Computed values

| compound | system | method | remark | E_a from the adsorbed reactant [eV] | transition-state energy relative to the gas-phase reactant [eV] | E_TS(covered) − E_TS(clean), both relative to the gas phase [eV] |
|---|---|---|---|---|---|---|
| the reaction Ru(CH2CHCHCH2)(PhEt)* → Ru(CH2CHCHCH)(PhEt)* + H* on Ru(0001) precovered with 10.1 H per nm² | 1.59 nm² cell, PhEt: ethylbenzene | optB88-vdW//rev-vdW-DF2 | the same calculation in rev-vdW-DF2 missed its lab check on clean surfaces' barriers; the barrier may be far too high, as the path may not begin at the reactant's lowest pose; the search may have missed a lower arrangement of the layer | 1.10 | -1.65 | 0.95 |